## IrAl2In2Ba5O13Cl in P63/mmc, (0001) surface, outermost layer a half layer of BaOCl, subsurface Al, from the bulk band edges
HSE results
ionization potential: 5.72 eV

## Y3Cu3Sb4 in I-43d, (110) surface, ending in half a plane of Sb over YCu
r²SCAN results
occupied surface-state energy referenced to the valence band top: 0.16 eV
lowest empty surface level below the bottom of the conduction band: 0.11 eV
isotropic part of the surface stress tensor (positive for tension): 1.5 N/m

## VYO4 in I41/amd, Si_V defect
HSE results
remark: further charges may be stable
emission linewidth at 300 K for electron capture by the 0 charge state: 0.74 eV

## Ba3P6O6N8 in P-3, (0001) surface, ending in half a plane of Ba over Ba and 3 O
r²SCAN results
isotropic part of the surface stress tensor (positive for tension): 0.7 N/m